TPSS predicts that ZrGeO4 (zirconium orthogermanate) (Cmmm, no. 65) (-2.25% biaxial strain in the (010) plane) has a total energy per atom referenced to zero strain of 25.50 meV atom⁻¹ and a mean in-plane stress σ_∥ (positive = tensile) of -16.28 GPa.

DFT-HSE06 gives In2RhIr (Fm-3m, no. 225) a N(E) within ~0.2 eV of E_F of 0.409 states/eV per atom and a mean carrier speed at the Fermi energy of 5.006 10⁵ m/s.

DFT-PBEsol predicts that ordered Sr0.5Ca1.5Li (P4mm, no. 99) has a ΔE_f of 0.02 eV/atom.

DFT-r2SCAN gives SnPbNa2Cl6 (R3, no. 146) a density of 3.386 g cm⁻³, an average nearest-neighbor distance of 2.729 Å, a cell parameter a of 7.294 Å, a length of lattice vector c of 18.67 Å and an average distance from the Pb site to its 6 nearest neighbors of 2.928 Å.